Formula	Symmetry	Method	E_form [eV atom⁻¹]
Ta4CN3	R3m	r²SCAN	-1.08
ordered CaSe0.5S0.5	P63/mmc, hexagonal	r2SCAN+rVV10	-2.37